| Formula | Symmetry | Functional | Result |
|---|---|---|---|
| orthorhombic NH$_{3}$BH$_{3}$ | - | r2SCAN+rVV10 shifted to the HSE06 gap | index of refraction for a-polarized light (589 nm) 1.58; refractive index n along [010] at λ = 589 nm 1.56; real part of the refractive index for E ∥ c at 589 nm 1.52 |
| ZrPd$_{3}$ | P6$_{3}$/mmc | r²SCAN | intensity reflection coefficient at 450 nm 57 %; intensity reflection coefficient at 550 nm 61 %; intensity reflection coefficient at 633 nm 51 %; intensity reflection coefficient at 650 nm 50 % |
| Pb$_{4}$Zr$_{3}$TiO$_{12}$ | Cm | r²SCAN | shear modulus 48.5 GPa; Young modulus 129 GPa; Poisson's ratio ν 0.33; volumetric mass density 7.82 g/cm3; bulk modulus 122 GPa; universal anisotropy factor A$_{U}$ 1.1 |
| Y$_{6}$Pd$_{13}$Ga$_{4}$ | Im$\bar{3}$m | r²SCAN | mean atoms-in-molecules (AIM) basin volume for Y 15.3 Å3; mean atoms-in-molecules (AIM) basin volume for Pd 20.7 Å3; mean atoms-in-molecules (AIM) basin volume for Ga 16.1 Å3 |